{"formula": "La₆GeTe₃S₂", "sg": "C2/m", "case": "(010) surface plane, 19.3 Å slab", "xc": "hybrid DFT (HSE06)", "density of states within about 0.2 eV of the Fermi level [states/eV per atom]": 0.390}